r2SCAN+D3(BJ) predicts that NiNb2S4TeSe (P-1) has an average bond length from Te to its 3 closest atoms of 2.708 Å. r2SCAN+rVV10 predicts that PtTa2Te6 (platinum tantalum telluride) (C2/m) has an average bond length from Te to its 3 closest atoms of 2.791 Å. r2SCAN+D3(BJ) gives ordered ZrPtS3Te0.5Se0.5 (Cm) an average bond length from Te to its 3 closest atoms of 2.609 Å and an average bond length from Se to its 3 closest atoms of 2.477 Å. PBEsol gives Sn3Ba4TeS12 (Pm) an average bond length from Te to its 3 closest atoms of 2.533 Å and an average bond length from Sn to its 3 closest atoms of 2.526 Å. r2SCAN+rVV10 predicts that HfWTe2S2 (Cm) has an average bond length from Te to its 3 closest atoms of 2.891 Å and an average bond length from S to its 3 closest atoms of 2.434 Å. r2SCAN+D3(BJ) gives ordered TiPtS3Te0.5Se0.5 (P1) an average bond length from Te to its 3 closest atoms of 2.699 Å. r2SCAN+D3(BJ) predicts that 1T''-vanadium ditelluride has an average bond length from Te to its 3 closest atoms of 2.683 Å. r2SCAN+D3(BJ) gives TaZrHfTe4Se2 (Cm) an average bond length from Te to its 3 closest atoms of 2.861 Å and an average bond length from Se to its 3 closest atoms of 2.642 Å. r2SCAN+D3(BJ) predicts that CuNi2Te4S2 (Cm) has an average bond length from Te to its 3 closest atoms of 2.592 Å and an average bond length from S to its 3 closest atoms of 2.344 Å. r2SCAN+D3(BJ) gives PtSTe (Cm) an average bond length from Te to its 3 closest atoms of 2.666 Å. HSE06+D3 gives PtHf2Se4TeS (Cm) an average bond length from Te to its 3 closest atoms of 2.823 Å and an average bond length from S to its 3 closest atoms of 2.547 Å. r²SCAN predicts that K2Sc2TeSeS2 (Cm) has an average bond length from Te to its 3 closest atoms of 2.908 Å and an average bond length from Se to its 3 closest atoms of 2.727 Å. r2SCAN+rVV10 predicts that ordered Sb8Te0.5Se2.5 (P2/m) has an average bond length from Te to its 3 closest atoms of 3.106 Å and an average bond length from Se to its 3 closest atoms of 2.885 Å. r2SCAN+D3(BJ) predicts that ordered Pd3Te0.5Se3.5 (Cm) has an average bond length from Te to its 3 closest atoms of 2.639 Å and an average bond length from Se to its 3 closest atoms of 2.486 Å. r2SCAN+D3(BJ) predicts that HfZr2Se3Te2S (Cm) has an average bond length from Te to its 3 closest atoms of 2.893 Å and an average bond length from S to its 3 closest atoms of 2.558 Å. r2SCAN+D3(BJ) gives HfZrTaTe6 (Cm) an average bond length from Te to its 3 closest atoms of 2.856 Å. HSE06+D3 predicts that PtHf2Se4Te2 (Cm) has an average bond length from Te to its 3 closest atoms of 2.854 Å. r2SCAN+D3(BJ) gives Pd3PtTe4Se4 (Cm) an average bond length from Te to its 3 closest atoms of 2.655 Å and an average bond length from Se to its 3 closest atoms of 2.587 Å. r²SCAN predicts that BaCuCrTe3 (barium copper chromium telluride) (P2_1/m) has an average bond length from Te to its 3 closest atoms of 2.740 Å. r2SCAN+D3(BJ) gives Mo2Re2S5Te2Se (Pm) an average bond length from Te to its 3 closest atoms of 2.738 Å and an average bond length from Se to its 3 closest atoms of 2.518 Å. r²SCAN predicts that Cd2K2STe2 (C2/m) has an average bond length from Te to its 3 closest atoms of 2.894 Å. r2SCAN+D3(BJ) predicts that Sn2NbTe4Se2 (C2/m) has an average bond length from Te to its 3 closest atoms of 2.901 Å.